Simulation summary

hybrid DFT (HSE06) gives the In_{Zn}-N_{O} complex in zincite (ZnO) (ground-state configuration in each charge state) (remark: not checked against measurements) a relaxation volume (charge state +1, electron reservoir at the VBM) of 9.8 Å^3, a relaxation volume at charge +1, Fermi level at the bottom of the conduction band of 12.4 Å^3, a linear strain dependence of the formation energy under in-plane biaxial tension on (001), defect charge +1, Fermi level pinned at the valence band edge of -157 meV/%, a rate of change of the formation energy with uniaxial-stress tensile strain along [100], q = +1, Fermi energy at the valence band edge, lowest value over orientations of -49 meV/% and a max. dE_f/dε over orientations (uniaxial stress ∥ [100], tensile ε > 0, q = +1, EF = E_VBM) of -42 meV/%. hybrid DFT (HSE06) gives interstitial O near the interface of SiO2 on 4H-SiC(11-20) (0.0 Å into the amorphous SiO2 from interface 1, bonded to 3 Si at charge +2, bonded to 2 Si at charge -2, Fermi level at the VBM of 4H-SiC, against O2 molecules) (remark: one site in one model; not checked against measurements) a formation energy, charge state 0 of -0.87 eV.